oxygen chemisorbed on a one-atom-thick rhenium overlayer on the (111) face of palladium at -4 percent strain by r2SCAN (VASP, four layers) -> E$_{ad}$ of O at 1/4 ML coverage -3.31 eV, differential O adsorption energy from 1/4 to 1/2 ML -3.19 eV, E$_{ads}$(O) from 1/2 to 1 ML -2.87 eV, work function shift at 1/4 ML coverage -0.05 eV, vertical vibrational frequency of oxygen at a coverage of 1/4 monolayer 570 1/cm